Compound & Space group & Case & Method & Force from third-order IFCs as % of that from second-order IFCs at classical thermal displacements & Percentage contribution of four-phonon processes to the scattering of heat-carrying phonons & off-diagonal contribution to lattice thermal conductivity in percent \\
\hline
Sr$_2$P$_2$Se$_6$ & P2$_1$/c & 300 K & r²SCAN+rVV10 & 18 & 7 & 11 \\
ZnPdScO4 & C2/c & at 300 K & r²SCAN & 18 & 5 & 2 \\
CoNb2S6 & P-1 & at 600 K & r²SCAN+rVV10 & 22 & 13 & 8 \\
Ba$_2$Si$_3$O$_8$ & P2$_1$ & 300 K & r²SCAN & 14 & 14 & 28 \\
CuLaSrS$_3$ & Pnma & 600 K & r²SCAN & 28 & 11 & 23 \\
ZnInMoO4 & Imma & at 600 K & r²SCAN+U & 24 & 9 & 4 \\
Mg$_3$CaO$_4$ & Cmmm & 300 K & r²SCAN & 13 & 13 & 4 \\
Sr$_3$VB$_3$O$_9$ & R-3 & 600 K & r²SCAN+U & 19 & 9 & 42 \\
NaLiNi(PO4)F & P21/c & at 300 K & r²SCAN+U & 15 & 18 & 25 \\
Y2FeAlO6 & P21/c & at 300 K & r²SCAN+U & 12 & 5 & 7 \\
AlInCaS$_4$ & Cmcm & 600 K & r²SCAN & 28 & 29 & 14 \\
PrBr3 & P63/m & at 300 K & r²SCAN+rVV10 & 18 & 6 & 10 \\
TiRa$_3$S$_5$ & I4/mcm & 300 K & r²SCAN+rVV10 & 18 & 12 & 18 \\
NiSiO3 & C2/c & at 600 K & r²SCAN+U & 19 & 20 & 26 \\
AlGaS$_3$ & Cmc2$_1$ & 300 K & r²SCAN+rVV10 & 15 & 4 & 2 \\
Cs$_2$Sb$_3$O$_{13}$P$_3$ & P-1 & 300 K & r²SCAN & 14 & 30 & 56 \\
Al$_2$InN$_3$ & Cc & 300 K & r²SCAN & 14 & 2 & 0.00 \\
Y3WO6(BO3) & P63 & at 600 K & r²SCAN & 20 & 11 & 43 \\
Ba2SrFe2O6 & I4/mmm & at 600 K & r²SCAN+U & 24 & 9 & 16 \\
ZrCaO$_3$ & R-3 & 600 K & r²SCAN & 20 & 8 & 11 \\
Mn$_7$SiO$_{12}$ & I4$_1$/acd & 300 K & r²SCAN+U & 14 & 14 & 31 \\
ZnLi$_2$GeO$_4$ & Pc & 600 K & r²SCAN & 25 & 9 & 7 \\
BaCaMgSb2 & Cmc21 & at 600 K & r²SCAN+rVV10 & 26 & 15 & 11 \\
ScSe$_2$ & C2/m & 600 K & r²SCAN & 28 & 15 & 7 \\
Ca2MoN3 & P-1 & at 300 K & r²SCAN & 14 & 11 & 12 \\
Fe$_4$NiCuO$_8$ & C2/m & 300 K & r²SCAN+U & 18 & 4 & 2 \\
HfRu$_2$Si & Fm-3m & 300 K & r²SCAN & 10 & 4 & 1 \\
WNbCa$_2$O$_6$ & P2$_1$/c & 600 K & r²SCAN+U & 22 & 15 & 26 \\
Ca$_2$NaIO$_6$ & P2$_1$/c & 300 K & r²SCAN & 14 & 13 & 16 \\
Cu2CdGeSe4 & Pmn21 & at 300 K & r²SCAN & 23 & 16 & 3 \\
RbGaPH & P3m1 & at 300 K & r²SCAN & 21 & 15 & 3 \\
ScAuBa$_2$O$_6$ & Fm-3m & 600 K & r²SCAN & 22 & 12 & 10 \\